First-principles data

* MnPt2Al, thin (110)-oriented layer, thickness ≈ 12 Å, In substituted for the outermost Al: HSE06 calculated band gap 0.00 eV
* Ge4S2SeTe (space group P21/m), (010) surface, 5.9 Å film: HSE06 calculated band gap 0.93 eV
* (11-20) rhombohedral Ga4AlP5 surface (space group #160), slab thickness = 5.8 Å: AM05 calculated band gap 0.45 eV
* Ta4CN (space group C2/m): PBEsol calculated band gap 0.00 eV